First-principles data

With HSE06 at r2SCAN's lattice, we obtain for H in an interstitial position adjacent to Zn substituting for Ga (H_i–Zn_Ga) in cubic GaSb (defect charge 0, point group C3v) a length of the H–Sb bond at the defect center in a supercell of 64 lattice sites with single-k-point sampling of 1.725 Å.